First-principles data

compound & space group & theory & average distance from Br to its 3 nearest neighbors [Å] & average distance from I to its 3 nearest neighbors [Å] \\
\hline
ordered CdI1.5Br0.5 & No. 6 & HSE06+D3 & 2.848 & 2.984 \\